Calculated properties

1. the reaction Ru(C2H5)Cp(CO)2* → Ru(CH3CH)Cp(CO)2* + H* on Ru(0001) precovered with 1.9 (Cp) per nm², 1.59 nm² cell: RPBE//rev-vdW-DF2 (remark: the reactant is unbound in this method, so this means little) activation barrier from the adsorbed reactant 0.70 eV
2. scission of surface-bound CH$_{2}$CH into surface-bound CH$_{2}$ and CH on Mo(110): rev-vdW-DF2 (remark: this method missed its lab check; the barrier may be far too high, as the path may not begin at the reactant's lowest pose; only an estimate, as no saddle converged) activation barrier from the adsorbed reactant 0.94 eV